Simulation summary

Au3In2Ga [C2/c]; DFT-r2SCAN; formation energy per atom -0.20 eV per atom
Ir4Fe3W2 [#12]; DFT-r2SCAN; formation energy per atom -0.16 eV per atom
GaFeNd3Se7 [#173]; DFT-r2SCAN; formation energy per atom -1.59 eV per atom
Zn4Pt4Ca3 [#71]; DFT-r2SCAN; formation energy per atom -0.80 eV per atom
Ir3Rh4Mg [#12]; DFT-r2SCAN; formation energy per atom -0.14 eV per atom
Ga2AuCuCa [#119]; DFT-r2SCAN; formation energy per atom -0.45 eV per atom
RbBaBF6 [#1]; DFT-r2SCAN; formation energy per atom -3.50 eV per atom
BiLa3NTe [#11]; r2SCAN+rVV10; formation energy per atom -1.52 eV per atom
C9H14N2O2 [P-1]; r2SCAN+rVV10; formation energy per atom -0.30 eV per atom
Ga5CuY2 [#107]; DFT-r2SCAN; formation energy per atom -0.48 eV per atom
ScMg3Pd2 [Fd-3m]; DFT-r2SCAN; formation energy per atom -0.59 eV per atom
Sc2Sb [#129]; DFT-r2SCAN; formation energy per atom -0.90 eV per atom
Ca3LaPt8 [P3m1]; DFT-r2SCAN; formation energy per atom -1.00 eV per atom
Ca4SbAsI2 [P2/m]; r2SCAN+rVV10; formation energy per atom -1.55 eV per atom
CuBi2RbBr8 [#2]; r2SCAN+rVV10; formation energy per atom -0.88 eV per atom
AuCu6Ni [#123]; DFT-r2SCAN; formation energy per atom -0.01 eV per atom
AuPd5 [#12]; DFT-r2SCAN; formation energy per atom -0.03 eV per atom
Mg3Li2Si2 [#160]; DFT-r2SCAN; formation energy per atom -0.24 eV per atom
CoMoB3 [#63]; DFT-r2SCAN; formation energy per atom -0.31 eV per atom
Pt5Rh4Ni [#47]; DFT-r2SCAN; formation energy per atom -0.04 eV per atom
AgPd3Ca2 [#194]; DFT-r2SCAN; formation energy per atom -0.61 eV per atom
AgCoY4 [#15]; DFT-r2SCAN; formation energy per atom -0.12 eV per atom
C10H15NO3 [#4]; r2SCAN+rVV10; formation energy per atom -0.30 eV per atom
Al2AuZr [#123]; DFT-r2SCAN; formation energy per atom -0.60 eV per atom
Al3Ga2Sr [#12]; DFT-r2SCAN; formation energy per atom -0.28 eV per atom
PdCo2KCl8 [#2]; r2SCAN+U+rVV10; formation energy per atom -1.03 eV per atom
Bi2AuAgBa2 [#187]; r2SCAN+rVV10; formation energy per atom -0.85 eV per atom
Y2NiPt [Amm2]; DFT-r2SCAN; formation energy per atom -0.86 eV per atom
ZnAuLa [#62]; DFT-r2SCAN; formation energy per atom -0.72 eV per atom
Co2Y2B2CN [#99]; DFT-r2SCAN; formation energy per atom -0.80 eV per atom
RuK2Rb2O4 [#12]; DFT-r2SCAN; formation energy per atom -1.38 eV per atom
Cu6ZrSc [#25]; DFT-r2SCAN; formation energy per atom -0.16 eV per atom